{"compound": "tetragonal Au6InSb", "space_group": "P4/mmm, no. 123", "method": "r²SCAN", "average net Bader charge per Au atom [e]": -0.24, "average net Bader charge per In atom [e]": 0.95, "average net Bader charge per Sb atom [e]": 0.51}
{"compound": "monoclinic CeO6Rb2Sb2", "space_group": "C2/m, no. 12", "method": "HSE", "computed E_gap [eV]": 3.29}
{"compound": "monoclinic CuMgRh2", "space_group": "C2/m, no. 12", "method": "r²SCAN", "400–700 nm absorption cross section per volume of a sphere in water in the small-particle limit [μm²/μm³]": 17, "700–1350 nm absorption cross section per volume of a sphere in water in the small-particle limit [μm²/μm³]": 3.6}
{"compound": "RbAcTa2O7", "space_group": "P4/mmm", "method": "r²SCAN", "distance between the nearest tantalum and oxygen atoms [Å]": 1.78, "distance between the nearest actinium and oxygen atoms [Å]": 2.75, "distance between the nearest rubidium and oxygen atoms [Å]": 3.15}
{"compound": "theta-AlF3", "method": "r2SCAN + spin-orbit coupling", "Eg (r2SCAN+SOC) [eV]": 8.61, "measured": "AlF3 (R-3c): band gap = 11.0 eV (approximate value)"}
{"compound": "Ba2LaCu3O7", "space_group": "Pmmm", "method": "r²SCAN", "D(EF) [per eV per atom]": 0.23}
{"compound": "monoclinic B3CdO6Rb", "space_group": "C2/c, no. 15", "method": "HSE", "computed E_gap [eV]": 5.51}
{"compound": "orthorhombic IrNZr3", "space_group": "Cmcm, no. 63", "method": "r²SCAN", "stiffness matrix element C11 [GPa]": 253, "stiffness matrix element C12 [GPa]": 156, "stiffness matrix element C13 [GPa]": 130, "stiffness matrix element C22 [GPa]": 271, "stiffness matrix element C23 [GPa]": 127, "stiffness matrix element C33 [GPa]": 302}
{"compound": "cubic Pt2ScSn", "space_group": "Fm-3m, no. 225", "method": "r²SCAN", "average net Bader charge per Sc atom [e]": 1.68, "average net Bader charge per Pt atom [e]": -1.20, "average net Bader charge per Sn atom [e]": 0.71}
{"compound": "orthorhombic CoNi3P2", "space_group": "Ibam, no. 72", "method": "r²SCAN", "shear modulus [GPa]": 53.2, "E [GPa]": 147, "Poisson's ratio": 0.38, "density [g/cc]": 7.43, "K [GPa]": 201, "AU": 1.2}
{"compound": "trigonal Ba3LaO9Sb2", "space_group": "P-3m1, no. 164", "method": "r²SCAN", "volume per atom [Å^3/atom]": 16.0}
{"compound": "hexagonal In5NiSc3", "space_group": "P-62m, no. 189", "method": "r²SCAN", "imaginary part of the dielectric constant due to interband transitions at 3 eV": 19, "imaginary part of the dielectric constant due to interband transitions at 5 eV": 9.8}